Simulation summary

| Compound | Symmetry | Theory | Remark | Mixing enthalpy with respect to F-43m GaSb and F-43m GaBi [meV/atom] |
|---|---|---|---|---|
| Ga2BiSb | P-4m2 | WC | doubtful: it includes the strain energy of another functional's geometry | 7.097 |